(110) Ta₈Mo surface [I4/mmm, tetragonal], t_film = 13.9 Å by r2SCAN+rVV10+SOC (remark: doubtful: it includes the strain energy of another functional's geometry) -> specific surface energy 2.95 J m-2